Computed values

Q: What does AMSET without the carriers' screening of phonons (r²SCAN's bands fitted to HSE06's, with spin-orbit coupling) give for PbSnTe2 (R-3m)?
A: The μ_n at 900 K from AMSET is 178 cm2/V·s, the maximum n-type power factor at 900 K (AMSET) is 35.2 μW/(cm K²), the Seebeck coefficient calculated with AMSET at 900 K and an electron concentration of 10¹⁹ cm⁻³ is -102 μV/K, the maximum figure of merit zT under electron doping at 900 K using an assumed lattice thermal conductivity is 0.52, the AMSET-calculated n-type mobility at 900 K along the axis with the second-highest mobility is 165 cm2/V·s and the electron POP scattering rate at 900 K (undoped crystal) is 83.6 per ps.

Q: What does r2SCAN give for InS4 (I-4)?
A: The R(58.4 nm) from TDDFT is 2.5 %, the R(30.4 nm) from TDDFT is 0.06 %, the TDDFT absorption depth at 58.4 nm is 26.3 nm, the TDDFT absorption depth at 30.4 nm is 109.7 nm and the absorption length ratio L_abs(30.4 nm)/L_abs(58.4 nm) is 4.2.

Q: What does HSE06 with independent particles, at 589 nm give for TiGe2O6 (P42/mnm) (wavelength: 589)?
A: The n at 589 nm (HSE06, for ħω < direct E_g) is 2.11 and the HSE06 birefringence at 589 nm (if below the direct band gap) is 0.137.

Task: estimate the the Boltzmann equation for a metal (on r²SCAN's electron-phonon coupling, with PBEsol's spin-orbit correction) result for LuYAsTe (R3m) (spin-orbit: if heavy).
Answer: resistivity due to phonon scattering at 300 K, calculated with the r2SCAN functional and any correction for spin-orbit interaction 25.13 micro-ohm cm, ρ_ph(300 K) along the best-conducting direction (r2SCAN, SOC-corrected where applicable) 21.10 micro-ohm cm, r2SCAN electrical resistivity anisotropy ratio (max/min, including any SOC correction) 1.93, electron mean free path λ at 300 K (r2SCAN, with any SOC correction) 8.2 nm, Drude relaxation time at 300 K 11.7 fs and r2SCAN resistivity of a square wire of width 8 nm at 300 K, including any spin-orbit correction 41.3 micro-ohm cm

Task: estimate the r²SCAN+rVV10 result for Na2SnCl4 (Fmm2).
Answer: calculated VBM–CBM gap 2.33 eV

Task: estimate the HSE06 result for HfNb4O8 (P6_3/mmc).
Answer: magnetic moment 0.00 μB/atom

Task: estimate the r²SCAN+D4 result for a (111)-oriented (BF3)(SeOF2)(CF4)2 surface (P1).
Answer: γ_surf 0.07 J m⁻²

Task: estimate the r²SCAN+D4 result for Mo4P3Te2 (R-3m).
Answer: magnetic moment 0.00 μB/atom

Q: What does PBEsol give for LiPt2Al4 (R-3m)?
A: The calculated VBM–CBM gap is 0.00 eV.

Task: estimate the r²SCAN+rVV10 result for Ge3W4Te8I6 (P312).
Answer: ΔH_f -0.16 eV/atom

Q: What does strained cells' levels (r²SCAN, without spin-orbit coupling) give for Zn2BiSb3 (P41) (temperature: 600, bands: hse06, carriers: electrons, doping: 19)?
A: The conduction-band deformation potential is 1.5 eV.

Q: What does HSE06 give for CdZn2TeIBr3 (Imm2)?
A: The calculated E_g (direct) is 2.52 eV.

Task: estimate the r2SCAN result for Y2VO5 (Pnma).
Answer: calculated VBM–CBM gap 1.17 eV

Task: estimate the r²SCAN+rVV10 result for RaHfSe3 (Pnma) (temperature: 300).
Answer: max. principal κ_L (300 K, BTE, r2SCAN) 1.78 W/(m·K), isotopically pure average lattice thermal conductivity at 300 K (r2SCAN, BTE) 0.93 W/(m·K), Γ_4ph/Γ_total of heat-carrying phonons at 300 K (r2SCAN, BTE) 11.7 %, thermal-conductivity-weighted median phonon mean free path at 300 K from r2SCAN BTE calculations 4.4 nm, κ_lat along the a axis at 300 K from the phonon Boltzmann equation in r2SCAN 1.78 W/(m·K) and lattice thermal conductivity along the b axis at 300 K (BTE, r2SCAN) 0.53 W/(m·K)

Task: estimate the HSE06 result for half-Heusler LiCdSb.
Answer: calculated VBM–CBM gap 1.05 eV

Q: What does PBEsol give for Cu3Ga3Al (P-3m1)?
A: The ΔH_f is -0.12 eV/atom.

Task: estimate the r2SCAN result for HfTaN2 (P6_3/mmc).
Answer: crystal density 14.56 g/cm³, energy above the convex hull of competing phases 171 meV atom⁻¹, crystal binding energy relative to isolated atoms 7.44 eV/atom and density of states at the Fermi level 0.45 per eV per atom

Q: What does AMSET without the carriers' screening of phonons (r²SCAN's bands fitted to HSE06's, with spin-orbit coupling) give for Sn2GeTe3 (Pnma)?
A: The μ_e (n = 10¹⁹ cm⁻³, 600 K, AMSET) is 82 cm2/V·s.

Task: estimate the r²SCAN+rVV10 result for BaAl2Sb2O7 (R32).
Answer: magnetic moment 0.00 μB/atom

Task: estimate the HSE06 result for Al2Si2O7 (C2/m).
Answer: ΔH_f -2.94 eV/atom
Experimentally, Al2Si2O7 (metakaolinite) has a formation enthalpy of -792.7 kcal/mol, or -3.125 eV/atom (298 K).

Q: What does r²SCAN+rVV10 give for LiYMg18Se20 (P3m1)?
A: The V/N is 20.7 Å³ per atom.

Q: What does r2SCAN give for a (221)-oriented LuGa2Al surface (Cmcm)?
A: The γ_surf is 1.10 J m⁻².

Q: What does the Bethe-Salpeter equation for an X-ray absorption spectrum (on r²SCAN's bands) give for RuO4 (C2/c) (remark: at one of O's 2 sites)?
A: The O K-edge XANES first-peak cross section (BSE) is 3.96 Mb.

Task: estimate the r²SCAN's bands fitted to HSE06's (with spin-orbit coupling) result for CaCdZnSb2 (P3m1) (temperature: 300, bands: hse06, carriers: electrons, doping: 19).
Answer: HSE06+SOC band gap of the bands used 0.35 eV

Task: estimate the r2SCAN result for BaGa4O7 (C2/c).
Answer: shear modulus 37 GPa and modulus of elasticity in tension 99 GPa

Q: What does r2SCAN give for Sc4ZrAu5 (P4/m)?
A: The energy of the lowest non-ferromagnetic order relative to the ferromagnetic state is -5 meV per magnetic atom.

Q: What does strained cells' stresses (r²SCAN) give for tetragonal scheelite BiVO4 (temperature: 900, bands: hse06, carriers: electrons, doping: 19)?
A: The longitudinal elastic modulus (AMSET input) is 198 GPa.

Q: What does r2SCAN give for Co11Si28 (R-3m)?
A: The V/N is 13.5 Å³ per atom.

Q: What does r²SCAN+rVV10 give for CaSnBi2 (I-42d)?
A: The ΔH_f is -0.23 eV/atom.

Q: What does Boltzmann equation in r²SCAN give for MgAl2GeN4 (Pmn2_1) (temperature: 300)?
A: The isotropic average of the lattice thermal conductivity tensor at 300 K (Boltzmann transport, r2SCAN meta-GGA) is 89.14 W/(m·K), the smallest principal value of the lattice thermal conductivity tensor at 300 K calculated with the r²SCAN functional is 83.4 W/(m·K), the highest-to-lowest directional ratio of lattice thermal conductivity κ_l at 300 K obtained by solving the BTE with r2SCAN force constants is 1.12, the mean relative phonon linewidth at 300 K (BTE, r2SCAN) is 0.30 % and the coherence fraction κ_C/(κ_P + κ_C) at 300 K from r2SCAN BTE calculations is 0.26 %.

Task: estimate the r²SCAN+rVV10 result for Sb2Te (P-3m1).
Answer: K_0 59 GPa

Q: What does HSE06+D3 give for Li2VTe2 (R-3m)?
A: The V/N is 20.7 Å³ per atom.